Computed values

At the PBE+D3(BJ) level, TiZrS6 in Pm shows an average distance d_avg from Ti to the 8 nearest atoms of 2.529 Å and an average distance d_avg from Zr to the 8 nearest atoms of 2.605 Å.